Calculated properties

interstitial H near the Al2O3/As-terminated GaAs(001) interface, depth 1.0 Å in GaAs from interface 2, bottom GaAs(001) face (As-terminated) in contact with Al2O3, As coordination 1 at charge +1 and 1 at charge -1 by TASK (remark: one site in one model; a metastable level in HSE06; the same calculation in HSE06 missed its lab check) -> thermodynamic charge transition level ε(+1/0) referenced to the GaAs valence band maximum 1.29 eV, thermodynamic charge transition level ε(0/-1) referenced to the GaAs valence band maximum 0.56 eV